Formula	Symmetry	Functional	Remark	Result
tetragonal LiYO2	I41/amd	r2SCAN+D3(BJ)-ATM	-	enthalpy of formation -3.19 eV/atom
Cu2Br3Cl	Pm	r2SCAN+D3(BJ)	doubtful	volume 24.4 Å³/atom
orthorhombic ordered Mg<sub>0.5</sub>Cd<sub>0.25</sub>Zn<sub>0.25</sub>Te<sub>0.25</sub>Se<sub>0.75</sub>	Pmm2	vdW-DF3-opt1	-	enthalpy of formation -0.85 eV/atom
orthorhombic AuGa	Pnma	LDA	doubtful: it includes the strain energy of another functional's geometry	enthalpy of formation -0.26 eV/atom